Calculated properties

SnBaO<sub>2</sub> [P2<sub>1</sub>/c] / PBEsol / average distance between Ba and its 6 nearest neighbours: 2.805 angstrom